We ran r2SCAN on CeRhGe [#62] and found that its absorptive part of the interband relative permittivity at 0.5 eV is 45, its absorptive part of the interband relative permittivity at 0.75 eV is 42, its absorptive part of the interband relative permittivity at 1 eV is 36, its absorptive part of the interband relative permittivity at 1.25 eV is 30, its absorptive part of the interband relative permittivity at 1.5 eV is 25 and its absorptive part of the interband relative permittivity at 2 eV is 20.

When La₂Pt₄AuSn₃ [#115] is calculated with r2SCAN, the absorptive part of the interband relative permittivity at 0.5 eV is 60, the absorptive part of the interband relative permittivity at 0.75 eV is 43, the absorptive part of the interband relative permittivity at 1 eV is 29, the absorptive part of the interband relative permittivity at 1.25 eV is 21, the absorptive part of the interband relative permittivity at 1.5 eV is 15 and the absorptive part of the interband relative permittivity at 2 eV is 15.